First-principles data

[MACE-MPA-0+D3(BJ) (machine-learned potential)] Zr3TiSe8, sheet (remark: doubtful: the cell and its end members may not have kept one structure): enthalpy of mixing from the two-dimensional end members TiSe2 and ZrSe2 of the same structure type = 15.15 meV/atom